GGA-PBEsol predicts that a Zr_Sc center (site 2 of 2) in Y₂Sc₂GaN₅ [R3m] (site fraction 1/6) has a substitution energy E_sub of -0.41 eV.

LDA gives a Br_S center (site 2 of 2) in SeS [P2₁2₁2₁] (site fraction 1/16) (remark: doubtful: it includes the strain energy of another functional's geometry) a substitution energy E_sub of 0.39 eV.

HSE gives a P_Te center (site 3 of 3) in a sheet of ordered Sb₂S₀.₅Te₂.₅ (site fraction 1/10) (remark: doubtful) a substitution energy E_sub of 1.09 eV.

MACE-MPA-0 (machine-learned potential) gives a Sb_Si center (site 2 of 2) in Mg₃Y₂Si₃N₈ [Pm] (site fraction 1/6) a substitution energy E_sub of 4.27 eV.

r²SCAN predicts that a Ga_Zn center (site 1 of 2) in La₄Zn₃Si₅ [P6̄m2] (site fraction 1/9) has a substitution energy E_sub of -0.46 eV.

MS-PBEl gives a Cd_Mn center in TiMoMn₄ [F4̄3m] (site fraction 1/16) (remark: doubtful: it includes the strain energy of another functional's geometry) a substitution energy E_sub of 2.22 eV.

SOGGA gives a Zn_As center in tetragonal Cu₃AsS₄ (site fraction 1/5) (remark: doubtful: it includes the strain energy of another functional's geometry) a substitution energy E_sub of -0.81 eV.

MACE-MPA-0 (machine-learned potential) predicts that Pb substituting for In in AuCu3In [C2/c] (1 in 6) has a substitution energy E_sub of 0.84 eV.

r2SCAN+rVV10 predicts that a Sb_Se center (site 2 of 3) in TiMo₃S₅Se₃ [Cm] (site fraction 1/6) has a substitution energy E_sub of 2.04 eV.

LDA predicts that I substituting for Se (site 1 of 2) in Hg2Zn2SeTe3 [Pm] (1 in 4) (remark: doubtful: it includes the strain energy of another functional's geometry) has a substitution energy E_sub of 0.42 eV.

r²SCAN gives a P_N center in cubic antiperovskite Sr₃NBi (site fraction 1/7) a substitution energy E_sub of -0.01 eV.

r²SCAN gives an As_Se center (next to 1 Ta and 2 W) in a sheet of TaWS₂Se₂ (site fraction 1/12) a substitution energy E_sub of 1.65 eV.